According to RS-DDH, vanadium-site Ag in zircon-type GdVO$_{4}$ (1 in 6) (remark: doubtful) has a calculated largest gap near E$_{F}$ of 2.041 eV.

At the DFT (PBEsol) level, a neutral Sn-on-In antisite (site 1 of 4) in Ag3 Au5 In6 Sn2 (Pmm2, No. 25) (32-atom cell, from the pure elements) shows a formation energy of -0.1 eV.

According to revTPSS, Ti2PtAl3 (P63/mmc) (remark: doubtful) has a volume per atom of 15 Å³/atom.

At the DFT (PBEsol) level, a (10-10)-oriented surface of Ga1 Hf3 Sb2 Zr3 (P-62m, No. 189) (6.5 Å film) shows an average DOS within approximately ±0.2 eV of the Fermi level of 1.295 states/eV per atom.

At the DFT (PBEsol) level, a neutral Zr-on-Mg antisite in Mg1 Ti2 Zr3 (P4/mmm, No. 123) (24-atom cell, from the pure elements) shows a formation energy of 0.7 eV.

At the DFT (PBEsol) level, a (001)-oriented surface of orthorhombic Pt$_{3}$Si (13.8 Å film) shows an electron work function of 5.0 eV.

At the HSE06 hybrid DFT level, the (100) surface of Sc5Bi4Se (I4/mmm) (8.3 Å film) shows an average DOS within approximately ±0.2 eV of the Fermi level of 0.327 states/eV per atom.

According to r2SCAN+SOC, a (100)-oriented surface of As4 Ga4 In1 Sb1 (Imm2, No. 44) (8.3 Å film) (remark: doubtful: it includes the strain energy of another functional's geometry) has a surface energy of 0.6 J m-2.

At the r2SCAN meta-GGA level, a (10-10)-oriented surface of At1 O1 Tl3 (P6$_{3}$/mmc, No. 194) (12.4 Å film) shows an ionization potential of 5.2 eV.

According to r2SCAN+rVV10, a neutral Rh-on-Co antisite in Ca1 Co1 P2 Rh1 (I-4m2, No. 119) (25-atom cell, from the pure elements) (remark: doubtful: it includes the strain energy of another functional's geometry) has a formation energy of -0.7 eV.

At the DFT (PBEsol) level, Al (P31m, No. 157) (remark: doubtful) shows an average DOS within approximately ±0.4 eV of the Fermi level of 0.459 states/eV per atom.

At the HSE03 level, the (110) surface of Y3Ag2In (P4/mmm) (5.1 Å film) shows a calculated band gap of 0.0 eV.